formula & space group & functional & calculated density [g cm⁻³] & energy relative to the most stable decomposition products [meV atom⁻¹] & atomization energy per atom [eV atom⁻¹] \\
\hline
Cs$_2$CoGaO$_4$ (cesium cobalt gallium oxide) & P1, no. 1 & r2SCAN+rVV10 & 5.42 & 23 & 4.37 \\